DFT results

At the r²SCAN+rVV10 level, PH₃ adsorbed on α-quartz SiO₂(0001) with 9.7 × 10¹⁴ geminal silanols per cm² (0.70 intact molecules per nm²) shows a net Bader charge of the adsorbate of 0.03 e and a ΔE_vac on adsorption of -0.17 eV.